Within AM05, TiNbGaC (P-6m2) is found to have a mean atomic volume of 14 Å³/atom.

trigonal In4NPAs2 (P3m1) was studied in DFT-PBEsol, where its mean atomic volume equals 24 Å³/atom.